Simulation summary

HSEsol gives triclinic Cu2TlAlSe3S [No. 1] a mixing enthalpy with respect to I-4 Cu2TlAlSe4 and I-4 Cu2TlAlS4 of 2.534 meV per atom.
DFT (PBEsol) gives monoclinic CdZn2HgSeTe3 [No. 8] (biaxially strained by -1% in the (001) plane) a theoretical direct band gap of 0.265 eV.
TPSS predicts that cubic Sc2RuCo [No. 225] has a formation enthalpy of -0.4 eV per atom.
MACE-MPA-0 (machine-learned potential) predicts that orthorhombic Ta2NbWRu2 [No. 65] (remark: without LO-TO splitting) has a top zone-centre optical mode of 203 1/cm.